DFT results

HF-mediated Y–O bond scission in the Y₂O₃ model cluster YCl₂(H₂O)-OY(OH)₂(H₂O) in water (pathway with the entering group first bound to the metal, at 1 M etchant with 3 more explicit waters) was studied in ωB97M-V/SMD//B3LYP-D4 (remark: this method missed its lab check; the metal has fewer neighbors than in many solids, so may react far more easily than its film; the metal may hold too few waters; ωB97M-V's barriers on metals are below measured ones; forms with a further bridge, which can be much lower, were left out), where its gas-phase electronic part of the Gibbs energy barrier at 25 °C equals 14.3 kJ/mol, its continuum solvation part of the Gibbs energy barrier at 25 °C equals 31.8 kJ/mol, its zero-point part of the Gibbs energy barrier at 25 °C equals -2.4 kJ/mol, its thermal enthalpy part of the Gibbs energy barrier at 25 °C equals -2.0 kJ/mol and its entropic (-TΔS) part of the Gibbs energy barrier at 25 °C equals 4.5 kJ/mol.
Within ωB97M-V/SMD//B3LYP-D4, the aqueous cleavage of the Ga-O bond of Ga(OH)2(H2O)-OIn(OH)2(H2O) (a cluster model of an oxide of In, Ga, Zn or Sn, such as IGZO or ITO) by HF2⁻ (3 further explicit waters, etchant at 1 mol/L, a path on which the metal first binds the new group) (remark: this method missed its lab check; rough, as its top isn't a saddle; the metal has fewer neighbors than in many solids, so may react far more easily than its film; the metal may hold too few waters; ωB97M-V's barriers on metals are below measured ones; forms with a further bridge, which can be much lower, were left out) is found to have a gas-phase electronic part of the Gibbs energy barrier at 25 °C of -2.2 kJ/mol, a continuum solvation part of the Gibbs energy barrier at 25 °C of 31.5 kJ/mol, a zero-point part of the Gibbs energy barrier at 25 °C of -5.6 kJ/mol, a thermal enthalpy part of the Gibbs energy barrier at 25 °C of 0.7 kJ/mol and an entropic (-TΔS) part of the Gibbs energy barrier at 25 °C of -4.2 kJ/mol.
Within ωB97M-V/SMD//B3LYP-D4, Ge–Ge bond cleavage in Ge(GeH₃)(OH)₂-GeH₃ (Ge cluster model) by H2O, assisted by HF, in aqueous solution (microsolvated by 3 additional H2O, c(etchant) = 1 mol/L, direct path without an adduct) (remark: this method missed its lab check; ωB97M-V's barriers for Ge and SiGe are far above those from measured etch rates) is found to have a gas-phase electronic part of the Gibbs energy barrier at 25 °C of 113.9 kJ/mol, a continuum solvation part of the Gibbs energy barrier at 25 °C of -25.9 kJ/mol, a zero-point part of the Gibbs energy barrier at 25 °C of -1.4 kJ/mol, a thermal enthalpy part of the Gibbs energy barrier at 25 °C of -6.1 kJ/mol and an entropic (-TΔS) part of the Gibbs energy barrier at 25 °C of 67.1 kJ/mol.
Within ωB97M-V/SMD//B3LYP-D4, the aqueous BF₂-OSi(OH)₃ + H2O reaction with H₃PO₄ assistance (B-O cleavage, borosilicate glass cluster model) (3 additional explicit water molecules, 1 M etchant, associative mechanism) (remark: this method missed its lab check) is found to have a gas-phase electronic part of the Gibbs energy barrier at 25 °C of 19.0 kJ/mol, a continuum solvation part of the Gibbs energy barrier at 25 °C of 22.0 kJ/mol, a zero-point part of the Gibbs energy barrier at 25 °C of -0.6 kJ/mol, a thermal enthalpy part of the Gibbs energy barrier at 25 °C of 1.0 kJ/mol and an entropic (-TΔS) part of the Gibbs energy barrier at 25 °C of -3.0 kJ/mol.
Within ωB97M-V/SMD//B3LYP-D4, the aqueous cleavage of the Si-O bond of Si(CH3)3-OSi(OH)3 (a cluster model of a silylated oxide or low-k film) by water (helped by NH3) (3 further explicit waters, etchant at 1 mol/L, direct path with no adduct) (remark: this method missed its lab check) is found to have a gas-phase electronic part of the Gibbs energy barrier at 25 °C of 61.3 kJ/mol, a continuum solvation part of the Gibbs energy barrier at 25 °C of -34.4 kJ/mol, a zero-point part of the Gibbs energy barrier at 25 °C of 5.4 kJ/mol, a thermal enthalpy part of the Gibbs energy barrier at 25 °C of -2.0 kJ/mol and an entropic (-TΔS) part of the Gibbs energy barrier at 25 °C of 59.7 kJ/mol.
Si-H bond cleavage in Si(GeH₃)₂(OH)-H (SiGe cluster model) by aqueous OH⁻ (3 additional explicit water molecules, 1 M etchant, associative mechanism) was studied in ωB97M-V/SMD//B3LYP-D4 (remark: this method missed its lab check), where its gas-phase electronic part of the Gibbs energy barrier at 25 °C equals 58.7 kJ/mol, its continuum solvation part of the Gibbs energy barrier at 25 °C equals 0.8 kJ/mol, its zero-point part of the Gibbs energy barrier at 25 °C equals -8.5 kJ/mol, its thermal enthalpy part of the Gibbs energy barrier at 25 °C equals -4.8 kJ/mol and its entropic (-TΔS) part of the Gibbs energy barrier at 25 °C equals 11.7 kJ/mol.
Within ωB97M-V/SMD//B3LYP-D4, the F⁻ pathway for Si–N cleavage of the SiO_xN_y model cluster Si(OSiH₃)₃-NHSiH₃ in water (3 additional explicit water molecules, 1 M etchant, associative mechanism) (remark: this method missed its lab check; ωB97M-V's Si-N barriers are far below those from measured etch rates) is found to have a gas-phase electronic part of the Gibbs energy barrier at 25 °C of -60.9 kJ/mol, a continuum solvation part of the Gibbs energy barrier at 25 °C of 64.0 kJ/mol, a zero-point part of the Gibbs energy barrier at 25 °C of 8.1 kJ/mol, a thermal enthalpy part of the Gibbs energy barrier at 25 °C of -11.8 kJ/mol and an entropic (-TΔS) part of the Gibbs energy barrier at 25 °C of 84.4 kJ/mol.
Within ωB97M-V/SMD//B3LYP-D4, the wet-etch step in which aqueous OH⁻ cleaves Ge(OH)₃-F at the Ge-F bond (3 additional explicit water molecules, 1 M etchant, associative mechanism) (remark: this method missed its lab check) is found to have a gas-phase electronic part of the Gibbs energy barrier at 25 °C of 15.9 kJ/mol, a continuum solvation part of the Gibbs energy barrier at 25 °C of 12.3 kJ/mol, a zero-point part of the Gibbs energy barrier at 25 °C of -6.8 kJ/mol, a thermal enthalpy part of the Gibbs energy barrier at 25 °C of -3.2 kJ/mol and an entropic (-TΔS) part of the Gibbs energy barrier at 25 °C of 7.4 kJ/mol.
HF-mediated Ga–P bond scission in the GaP model cluster GaCl₂(H₂O)-PH₂ in water (pathway with the entering group first bound to the metal, at 1 M etchant with 3 more explicit waters) was studied in ωB97M-V/SMD//B3LYP-D4 (remark: this method missed its lab check; the metal has fewer neighbors than in many solids, so may react far more easily than its film; the metal may hold too few waters; ωB97M-V's barriers on metals are below measured ones), where its gas-phase electronic part of the Gibbs energy barrier at 25 °C equals -53.6 kJ/mol, its continuum solvation part of the Gibbs energy barrier at 25 °C equals 46.8 kJ/mol, its zero-point part of the Gibbs energy barrier at 25 °C equals -1.0 kJ/mol, its thermal enthalpy part of the Gibbs energy barrier at 25 °C equals -0.6 kJ/mol and its entropic (-TΔS) part of the Gibbs energy barrier at 25 °C equals 53.8 kJ/mol.
the aqueous-phase reaction of HF₂⁻ and NH₄⁺ with the silicon cluster model Si(SiH₃)(OH)₂-SiH₃ that breaks the Si–Si bond (3 extra explicit H2O, [preassociated etchant] = 1 M, associative mechanism) was studied in ωB97M-V/SMD//B3LYP-D4 (remark: this method missed its lab check), where its gas-phase electronic part of the Gibbs energy barrier at 25 °C equals 32.1 kJ/mol, its continuum solvation part of the Gibbs energy barrier at 25 °C equals -32.2 kJ/mol, its zero-point part of the Gibbs energy barrier at 25 °C equals 3.2 kJ/mol, its thermal enthalpy part of the Gibbs energy barrier at 25 °C equals 0.3 kJ/mol and its entropic (-TΔS) part of the Gibbs energy barrier at 25 °C equals 50.5 kJ/mol.
Within ωB97M-V/SMD//B3LYP-D4, the reaction of Si(OH)₃-OH with H₂SO₄ in water that breaks the Si-O bond (3 extra explicit H2O, [preassociated etchant] = 1 M, associative mechanism) (remark: this method missed its lab check) is found to have a gas-phase electronic part of the Gibbs energy barrier at 25 °C of -109.2 kJ/mol, a continuum solvation part of the Gibbs energy barrier at 25 °C of 97.5 kJ/mol, a zero-point part of the Gibbs energy barrier at 25 °C of 6.4 kJ/mol, a thermal enthalpy part of the Gibbs energy barrier at 25 °C of -1.7 kJ/mol and an entropic (-TΔS) part of the Gibbs energy barrier at 25 °C of 57.1 kJ/mol.
Si–Ge bond cleavage in SiH(GeH₃)(OH)-GeH₃ (a cluster model of SiGe) by F⁻ in aqueous solution (3 additional explicit water molecules, 1 M etchant, associative mechanism) was studied in ωB97M-V/SMD//B3LYP-D4 (remark: this method missed its lab check; ωB97M-V's barriers for Ge and SiGe are far above those from measured etch rates), where its gas-phase electronic part of the Gibbs energy barrier at 25 °C equals -103.4 kJ/mol, its continuum solvation part of the Gibbs energy barrier at 25 °C equals 87.9 kJ/mol, its zero-point part of the Gibbs energy barrier at 25 °C equals -3.9 kJ/mol, its thermal enthalpy part of the Gibbs energy barrier at 25 °C equals -1.9 kJ/mol and its entropic (-TΔS) part of the Gibbs energy barrier at 25 °C equals 58.6 kJ/mol.
HF₂⁻-mediated Al–O bond scission in the Al₂O₃ model cluster AlF₂(H₂O)-OAl(OH)₂(H₂O) in water (pathway with the entering group first bound to the metal, at 1 M etchant with 3 more explicit waters) was studied in ωB97M-V/SMD//B3LYP-D4 (remark: this method missed its lab check; the metal has fewer neighbors than in many solids, so may react far more easily than its film; the metal may hold too few waters; ωB97M-V's barriers on metals are below measured ones; forms with a further bridge, which can be much lower, were left out), where its gas-phase electronic part of the Gibbs energy barrier at 25 °C equals -15.1 kJ/mol, its continuum solvation part of the Gibbs energy barrier at 25 °C equals 39.2 kJ/mol, its zero-point part of the Gibbs energy barrier at 25 °C equals 2.0 kJ/mol, its thermal enthalpy part of the Gibbs energy barrier at 25 °C equals -3.3 kJ/mol and its entropic (-TΔS) part of the Gibbs energy barrier at 25 °C equals 6.0 kJ/mol.
aqueous Si-O bond rupture in the Si(NHSiH₃)₂(OH)-OSiH₃ cluster model of Si oxynitride with H₃PO₄ as the etching species (3 additional explicit water molecules, 1 M etchant, associative mechanism) was studied in ωB97M-V/SMD//B3LYP-D4 (remark: this method missed its lab check), where its gas-phase electronic part of the Gibbs energy barrier at 25 °C equals -44.1 kJ/mol, its continuum solvation part of the Gibbs energy barrier at 25 °C equals 6.8 kJ/mol, its zero-point part of the Gibbs energy barrier at 25 °C equals 26.8 kJ/mol, its thermal enthalpy part of the Gibbs energy barrier at 25 °C equals -8.6 kJ/mol and its entropic (-TΔS) part of the Gibbs energy barrier at 25 °C equals 78.5 kJ/mol.
Si–Si hydrolysis of Si(SiH₃)₂(OH)-SiH₃ (silicon cluster model, aqueous, NH₃-assisted) (3 additional explicit water molecules, 1 M etchant, associative mechanism) was studied in ωB97M-V/SMD//B3LYP-D4 (remark: this method missed its lab check; rough, as its top isn't a saddle), where its gas-phase electronic part of the Gibbs energy barrier at 25 °C equals 176.1 kJ/mol, its continuum solvation part of the Gibbs energy barrier at 25 °C equals -165.6 kJ/mol, its zero-point part of the Gibbs energy barrier at 25 °C equals 7.7 kJ/mol, its thermal enthalpy part of the Gibbs energy barrier at 25 °C equals -0.9 kJ/mol and its entropic (-TΔS) part of the Gibbs energy barrier at 25 °C equals 55.7 kJ/mol.
Within ωB97M-V/SMD//B3LYP-D4, the aqueous oxidation of the Si-H bond of Si-H on the dimer of a nine-atom cage cut from Si(100) and capped with H (a cluster model of silicon) by HO2⁻ (3 extra explicit H2O, [etchant] = 1 M, multistep oxidation pathway) (remark: this method missed its lab check; probably too high, as this functional overestimates saddles with a long O-O bond) is found to have a gas-phase electronic part of the Gibbs energy barrier at 25 °C of -45.0 kJ/mol, a continuum solvation part of the Gibbs energy barrier at 25 °C of 81.1 kJ/mol, a zero-point part of the Gibbs energy barrier at 25 °C of -0.6 kJ/mol, a thermal enthalpy part of the Gibbs energy barrier at 25 °C of 2.4 kJ/mol and an entropic (-TΔS) part of the Gibbs energy barrier at 25 °C of 50.1 kJ/mol.
Within ωB97M-V/SMD//B3LYP-D4, Si-H bond cleavage in Si(GeH₃)₂(SiH₃)-H (SiGe cluster model) by aqueous HF (3 additional explicit water molecules, 1 M etchant, associative mechanism) (remark: this method missed its lab check) is found to have a gas-phase electronic part of the Gibbs energy barrier at 25 °C of 82.5 kJ/mol, a continuum solvation part of the Gibbs energy barrier at 25 °C of -32.6 kJ/mol, a zero-point part of the Gibbs energy barrier at 25 °C of -7.7 kJ/mol, a thermal enthalpy part of the Gibbs energy barrier at 25 °C of 3.3 kJ/mol and an entropic (-TΔS) part of the Gibbs energy barrier at 25 °C of 44.1 kJ/mol.
the aqueous-phase reaction of HF with Si(SiH₃)F₂-SiH₃ (Si cluster model) that breaks the Si-Si bond (1 further explicit water, etchant at 1 mol/L, direct path with no adduct) was studied in ωB97M-V/SMD//B3LYP-D4 (remark: this method missed its lab check), where its gas-phase electronic part of the Gibbs energy barrier at 25 °C equals 162.3 kJ/mol, its continuum solvation part of the Gibbs energy barrier at 25 °C equals -96.2 kJ/mol, its zero-point part of the Gibbs energy barrier at 25 °C equals 5.7 kJ/mol, its thermal enthalpy part of the Gibbs energy barrier at 25 °C equals 0.9 kJ/mol and its entropic (-TΔS) part of the Gibbs energy barrier at 25 °C equals 41.3 kJ/mol.
NH₂O⁻-mediated Si–O bond scission in the SiO₂ model cluster SiF₃-OSi(OH)₃ in water (3 additional explicit water molecules, 1 M etchant, associative mechanism) was studied in ωB97M-V/SMD//B3LYP-D4 (remark: this method missed its lab check), where its gas-phase electronic part of the Gibbs energy barrier at 25 °C equals 54.3 kJ/mol, its continuum solvation part of the Gibbs energy barrier at 25 °C equals 1.8 kJ/mol, its zero-point part of the Gibbs energy barrier at 25 °C equals -5.7 kJ/mol, its thermal enthalpy part of the Gibbs energy barrier at 25 °C equals -2.4 kJ/mol and its entropic (-TΔS) part of the Gibbs energy barrier at 25 °C equals 5.9 kJ/mol.
the wet chemical oxidation of the Ge-Sn bond in GeSn (cluster model GeH₃-SnH₃) by HO₂⁻ in water (oxidation in a single elementary step, 1 molar etchant, 3 more waters included explicitly) was studied in ωB97M-V/SMD//B3LYP-D4 (remark: this method missed its lab check), where its gas-phase electronic part of the Gibbs energy barrier at 25 °C equals -8.5 kJ/mol, its continuum solvation part of the Gibbs energy barrier at 25 °C equals 64.2 kJ/mol, its zero-point part of the Gibbs energy barrier at 25 °C equals 3.2 kJ/mol, its thermal enthalpy part of the Gibbs energy barrier at 25 °C equals 1.2 kJ/mol and its entropic (-TΔS) part of the Gibbs energy barrier at 25 °C equals 47.5 kJ/mol.
Within ωB97M-V/SMD//B3LYP-D4, the aqueous cleavage of the Si-O bond of SiF3-OSiH3 (a cluster model of SiO2) by acid hydrolysis with H3O⁺ (3 further explicit waters, etchant at 1 mol/L, associative path) (remark: this method missed its lab check; probably too high, as the hydronium must stay beside the bond) is found to have a gas-phase electronic part of the Gibbs energy barrier at 25 °C of 128.4 kJ/mol, a continuum solvation part of the Gibbs energy barrier at 25 °C of -133.1 kJ/mol, a zero-point part of the Gibbs energy barrier at 25 °C of 9.7 kJ/mol, a thermal enthalpy part of the Gibbs energy barrier at 25 °C of -7.7 kJ/mol and an entropic (-TΔS) part of the Gibbs energy barrier at 25 °C of 69.7 kJ/mol.
the aqueous cleavage of the Ge-H bond of GeH(SiH3)(OH)-H (a cluster model of SiGe) by F⁻ (3 further explicit waters, etchant at 1 mol/L, associative path) was studied in ωB97M-V/SMD//B3LYP-D4 (remark: this method missed its lab check; rough, as its top isn't a saddle; ωB97M-V's barriers for Ge and SiGe are far above those from measured etch rates), where its gas-phase electronic part of the Gibbs energy barrier at 25 °C equals 36.7 kJ/mol, its continuum solvation part of the Gibbs energy barrier at 25 °C equals 55.2 kJ/mol, its zero-point part of the Gibbs energy barrier at 25 °C equals -0.4 kJ/mol, its thermal enthalpy part of the Gibbs energy barrier at 25 °C equals -4.1 kJ/mol and its entropic (-TΔS) part of the Gibbs energy barrier at 25 °C equals 61.3 kJ/mol.
Within ωB97M-V/SMD//B3LYP-D4, the wet chemical oxidation of the Si-Ge bond in SiGe (cluster model Si(GeH₃)₂F-GeH₃) by HO₂⁻ in water (3 extra explicit H2O, [etchant] = 1 M, multistep oxidation pathway) (remark: this method missed its lab check; rough, as its top isn't a saddle; ωB97M-V's barriers for Ge and SiGe are far above those from measured etch rates) is found to have a gas-phase electronic part of the Gibbs energy barrier at 25 °C of 110.6 kJ/mol, a continuum solvation part of the Gibbs energy barrier at 25 °C of -57.3 kJ/mol, a zero-point part of the Gibbs energy barrier at 25 °C of -8.7 kJ/mol, a thermal enthalpy part of the Gibbs energy barrier at 25 °C of 1.1 kJ/mol and an entropic (-TΔS) part of the Gibbs energy barrier at 25 °C of -2.3 kJ/mol.
Within ωB97M-V/SMD//B3LYP-D4, the aqueous cleavage of the Si-O bond of Si(OSiH3)2(OH)-OH (a cluster model of SiO2) by F⁻ (3 further explicit waters, etchant at 1 mol/L, associative path) (remark: this method missed its lab check) is found to have a gas-phase electronic part of the Gibbs energy barrier at 25 °C of -82.8 kJ/mol, a continuum solvation part of the Gibbs energy barrier at 25 °C of 89.0 kJ/mol, a zero-point part of the Gibbs energy barrier at 25 °C of 13.3 kJ/mol, a thermal enthalpy part of the Gibbs energy barrier at 25 °C of -8.4 kJ/mol and an entropic (-TΔS) part of the Gibbs energy barrier at 25 °C of 76.4 kJ/mol.
Within ωB97M-V/SMD//B3LYP-D4, the aqueous cleavage of the Si-O bond of Si(CH3)3-OSi(OH)3 (a cluster model of a silylated oxide or low-k film) by HF2⁻ (3 further explicit waters, etchant at 1 mol/L, associative path) (remark: this method missed its lab check) is found to have a gas-phase electronic part of the Gibbs energy barrier at 25 °C of -61.6 kJ/mol, a continuum solvation part of the Gibbs energy barrier at 25 °C of 75.3 kJ/mol, a zero-point part of the Gibbs energy barrier at 25 °C of 12.7 kJ/mol, a thermal enthalpy part of the Gibbs energy barrier at 25 °C of -1.9 kJ/mol and an entropic (-TΔS) part of the Gibbs energy barrier at 25 °C of 60.3 kJ/mol.
the aqueous oxidation of the Ge-Ge bond of Ge(GeH3)(OH)2-GeH3 (a cluster model of germanium) by peracetic acid with HF (microsolvated by 3 additional waters, 1 M etchant with its components preassociated, oxidation via a stepwise route) was studied in ωB97M-V/SMD//B3LYP-D4 (remark: this method missed its lab check; B3LYP-D4 and ωB97M-V disagree, so the saddle may be misplaced; probably too high, as this functional overestimates saddles with a long O-O bond; ωB97M-V's barriers for Ge and SiGe are far above those from measured etch rates), where its gas-phase electronic part of the Gibbs energy barrier at 25 °C equals 6.6 kJ/mol, its continuum solvation part of the Gibbs energy barrier at 25 °C equals 30.2 kJ/mol, its zero-point part of the Gibbs energy barrier at 25 °C equals 2.7 kJ/mol, its thermal enthalpy part of the Gibbs energy barrier at 25 °C equals 0.5 kJ/mol and its entropic (-TΔS) part of the Gibbs energy barrier at 25 °C equals 55.2 kJ/mol.
Within ωB97M-V/SMD//B3LYP-D4, the aqueous oxidation of the Si-H bond of Si(OSiH3)3-H (a cluster model of silicon's native oxide) by H2O2 with F⁻ (microsolvated by 3 additional waters, 1 M etchant with its components preassociated, oxidation via a stepwise route) (remark: this method missed its lab check; probably too high, as this functional overestimates saddles with a long O-O bond) is found to have a gas-phase electronic part of the Gibbs energy barrier at 25 °C of -4.3 kJ/mol, a continuum solvation part of the Gibbs energy barrier at 25 °C of 64.7 kJ/mol, a zero-point part of the Gibbs energy barrier at 25 °C of -5.3 kJ/mol, a thermal enthalpy part of the Gibbs energy barrier at 25 °C of -2.5 kJ/mol and an entropic (-TΔS) part of the Gibbs energy barrier at 25 °C of 61.4 kJ/mol.
the aqueous cleavage of the Si-O bond of Si(OSiH3)2(OH)-OSiH3 (a cluster model of SiO2) by water (helped by NH4⁺) (3 further explicit waters, etchant at 1 mol/L, associative path) was studied in ωB97M-V/SMD//B3LYP-D4 (remark: this method missed its lab check), where its gas-phase electronic part of the Gibbs energy barrier at 25 °C equals 61.6 kJ/mol, its continuum solvation part of the Gibbs energy barrier at 25 °C equals -59.4 kJ/mol, its zero-point part of the Gibbs energy barrier at 25 °C equals 17.8 kJ/mol, its thermal enthalpy part of the Gibbs energy barrier at 25 °C equals -8.3 kJ/mol and its entropic (-TΔS) part of the Gibbs energy barrier at 25 °C equals 76.2 kJ/mol.
Within ωB97M-V/SMD//B3LYP-D4, the aqueous cleavage of the Si-O bond of Si(OH)3-OSi(OH)3 (a cluster model of SiO2) by acid hydrolysis with H3O⁺ (1 further explicit water, etchant at 1 mol/L, associative path) (remark: this method missed its lab check; with so few waters the separated reactants lie too high, so the etchant seems too reactive) is found to have a gas-phase electronic part of the Gibbs energy barrier at 25 °C of -55.3 kJ/mol, a continuum solvation part of the Gibbs energy barrier at 25 °C of 83.8 kJ/mol, a zero-point part of the Gibbs energy barrier at 25 °C of 10.3 kJ/mol, a thermal enthalpy part of the Gibbs energy barrier at 25 °C of -1.6 kJ/mol and an entropic (-TΔS) part of the Gibbs energy barrier at 25 °C of 45.9 kJ/mol.
the Si(NH₂)F₂-N(SiH₃)₂ + H₃PO₄ reaction in water (Si–N bond breaking, silicon nitride cluster model) (3 additional explicit water molecules, 1 M etchant, associative mechanism) was studied in ωB97M-V/SMD//B3LYP-D4 (remark: this method missed its lab check; ωB97M-V's Si-N barriers are far below those from measured etch rates), where its gas-phase electronic part of the Gibbs energy barrier at 25 °C equals -128.3 kJ/mol, its continuum solvation part of the Gibbs energy barrier at 25 °C equals 92.8 kJ/mol, its zero-point part of the Gibbs energy barrier at 25 °C equals 10.2 kJ/mol, its thermal enthalpy part of the Gibbs energy barrier at 25 °C equals -5.0 kJ/mol and its entropic (-TΔS) part of the Gibbs energy barrier at 25 °C equals 68.1 kJ/mol.
neutral aqueous hydrolysis of Si(GeH₃)₂F–GeH₃ (a cluster mimicking SiGe) at the Si–Ge bond (in neat water with 3 additional explicit waters, associative route) was studied in ωB97M-V/SMD//B3LYP-D4 (remark: this method missed its lab check; ωB97M-V's barriers for Ge and SiGe are far above those from measured etch rates), where its gas-phase electronic part of the Gibbs energy barrier at 25 °C equals 95.5 kJ/mol, its continuum solvation part of the Gibbs energy barrier at 25 °C equals -61.0 kJ/mol, its zero-point part of the Gibbs energy barrier at 25 °C equals 0.8 kJ/mol, its thermal enthalpy part of the Gibbs energy barrier at 25 °C equals -1.1 kJ/mol and its entropic (-TΔS) part of the Gibbs energy barrier at 25 °C equals 47.3 kJ/mol.
aqueous Si–N cleavage of the Si(NH₂)₃-NHSiH₃ cluster model of SiN_x with water as the reactant and NH₃ as the promoter (3 additional explicit water molecules, 1 M etchant, associative mechanism) was studied in ωB97M-V/SMD//B3LYP-D4 (remark: this method missed its lab check; ωB97M-V's Si-N barriers are far below those from measured etch rates), where its gas-phase electronic part of the Gibbs energy barrier at 25 °C equals 53.7 kJ/mol, its continuum solvation part of the Gibbs energy barrier at 25 °C equals -44.9 kJ/mol, its zero-point part of the Gibbs energy barrier at 25 °C equals 5.4 kJ/mol, its thermal enthalpy part of the Gibbs energy barrier at 25 °C equals -3.0 kJ/mol and its entropic (-TΔS) part of the Gibbs energy barrier at 25 °C equals 58.8 kJ/mol.